Calculated properties

[PBEsol ΔSCF on r2SCAN+rVV10 geometries] clean Cu2O(111), surface Cu atom (bonded to O and H, and to C of the adsorbate; 0.7 Å below the adsorbate-free surface's top heavy atom) beside reacted SiH2(NHtBu)2 (split into C8H21N2Si (on Cu and O) and OH (with O from the slab, with no bond to the surface)), surface coverage 0.81 nm⁻² (remark: its lab check passed, but had no case like this; another termination may be more stable; the surface is metastable, as it has a lower form; includes a rearrangement of the slab; other products may be lower; less sure for a transition metal in a compound): Cu 2p3/2 CLS relative to the substrate component = 0.20 eV